[DFT (r2SCAN)] interstitial Ge in H-free amorphous SiOC at 9% C, charge 0, mean over cells (remark: the glass is a bond-switching model): Q_Bader(Ge) at the initial minimum of the migration path = 0.94 e, N↑ − N↓ in the initial state of migration = 0.0 Bohr magnetons, Ge nearest-neighbor distance before migration = 1.89 Å, host strain energy at the start of the migration path = 3.89 eV
[r²SCAN on r²SCAN+rVV10 geometries] pristine p(2×2)-reconstructed Ge(100) with buckled dimers, surface Ge atom (bonded to 3 Ge, and to Cl of the adsorbate; 0.5 Å below the adsorbate-free surface's top heavy atom; one of 2 alike) beside the adsorbed product of the step MoO2Cl* → MoO2* + Cl* (earlier: MoO2Cl2 dissociates at its bond to Cl), coverage 0.78 per nm² (remark: the product may have lower forms): initial-state Bader charge of Ge (no core hole) = 0.45 e, Bader atomic charge q(Ge) in the core-hole final state, hole charge counted = 0.20 e, range (max − min) of Ge 3d5/2 shifts over like atoms in the initial-state approximation = 0.12 eV
[DFT (r2SCAN)] Nb4N3 (space group I4/mmm), interstitial Ge: Bader charge on Ge = -0.99 e, μ(Ge) = 0 Bohr magnetons, relaxation volume ΔV_rel = 14.9 Å³, minimum Ge-Nb distance = 2.39 Å, minimum Ge-N distance = 3.10 Å
[DFT (r2SCAN)] an extra Ge atom in amorphous Si4O5N2, charge 0, mean over cells (remark: a learned potential made the glass): Q_Bader(Ge) at the initial minimum of the migration path = 0.74 e, N↑ − N↓ in the initial state of migration = 0.0 Bohr magnetons, Ge nearest-neighbor distance before migration = 1.88 Å, host strain energy at the start of the migration path = 3.16 eV
[DFT (r2SCAN)] RhAl (rhodium aluminide) (space group No. 221), vacancy-mediated germanium diffusion, on Rh's site, paired with a vacancy of Rh: QTAIM (Bader) net atomic charge of Ge at the saddle point = -1.23 e, transition-state germanium magnetic moment = 0 Bohr magnetons, saddle-point relaxation volume = 8.2 Å³, d_min(Ge-Al) at the TS = 2.62 Å, d_min(Ge-Rh) at the TS = 2.92 Å
[r²SCAN on r²SCAN+rVV10 geometries] bare Si0.5Ge0.5(100), with buckled dimers (p(2×2)), surface Ge atom (bonded to 2 Si and Ge, and to Si of the adsorbate; 0.4 Å below the adsorbate-free surface's top heavy atom) beside reacted Si2H6 (split into SiH3 (on Si) and SiH3 (on Ge)), coverage 0.82 per nm² (remark: one random arrangement of the alloy; other products may be lower): initial-state Bader charge of Ge (no core hole) = -0.31 e, Bader atomic charge q(Ge) in the core-hole final state, hole charge counted = -0.97 e